Simulation summary

Crystal & System & Functional & Remark & E$_f$ at the most stable site (q = +1) [eV] \\
\hline
interstitial H in a-InGaZnO$_4$ at a reduced density of 5.53 g/cm³ & realization no. 4 of the 168-atom cell, electron chemical potential at the CBM, atomic reference ½H$_2$ & DD-PBE0 & a learned potential made the glass; not checked against measurements; corrected for the glass's own relaxation & -0.50 \\